First-principles data

Cu-[B]FER (0 Ge); PBE-D3; magnitude of the CO adsorption energy: 171 kJ mol⁻¹; magnitude of the CO2 adsorption energy: 40.9 kJ mol⁻¹; D_calc: 1.96 g/cm3; diameter of the largest sphere that can pass through the pores: 3.3 Å